Calculated properties

Q: What does r2SCAN+rVV10 give for the Ag(001)/P4mm-KNbO3(001)/Ag(001) junction in short circuit (16 cation planes thick, ending in NbO2 below and KO above, fcc Ag strained to fit the film, abrupt single-domain model, polarized toward the top interface) (remark: not checked against measurements; sensitive to the k-mesh; carriers spilled into the film in r2SCAN+rVV10, so barriers and fields reflect a pinned band edge, not the interface)?
A: The out-of-plane electric field E_film (negative if opposed to the polarization P) is 4.1 MV/cm.

Task: estimate the PBEsol on r2SCAN+rVV10 geometries result for a wurtzite Al0.67Sc0.33N(0001) capacitor with short-circuited Pt(111) electrodes (MFM stack with abrupt interfaces, single-domain FE of 10 cation layers, lower-fraction cation in ordered zigzag chains, FCC platinum strained to the FE lattice) (remark: not checked against measurements).
Answer: out-of-plane electric field E_film (negative if opposed to the polarization P) 1.3 MV/cm

Task: estimate the LDA on r2SCAN+rVV10 geometries result for a zero-bias junction of w-ZnO(0001) with O-terminated RuO2(101) on both sides (8 cation planes thick, rutile RuO2 strained to fit the film, abrupt single-domain model) (remark: not checked against measurements; carriers spilled into the film in r2SCAN+rVV10, so barriers and fields reflect a pinned band edge, not the interface).
Answer: out-of-plane electric field E_film (negative if opposed to the polarization P) -6.0 MV/cm

Q: What does r2SCAN+rVV10 give for a metal–ferroelectric–metal stack (P4mm BaTiO3 (001) film, TiN (001) electrodes, short-circuited) (17 cation planes thick, ending in TiO2, rock-salt TiN strained to fit the film, abrupt single-domain model) (remark: not checked against measurements; the electrode is strained by up to 6.1%; carriers spilled into the film in r2SCAN+rVV10, so barriers and fields reflect a pinned band edge, not the interface)?
A: The out-of-plane electric field E_film (negative if opposed to the polarization P) is -0.6 MV/cm.